First-principles data

Crystal & Case & Theory & Remark & Formation energy (against Al(s), CH4(g), H2O(g), NH3(g) and H2(g)) [eV] \\
\hline
Al(N(CH3)2)(acac) adsorbed on Al/Ru-terminated RuAl(110) & acac: acetylacetonate & r2SCAN+rVV10//rev-vdW-DF2 & the same calculation in rev-vdW-DF2 missed its lab check; the slab's lower magnetic state isn't used & 3.34 \\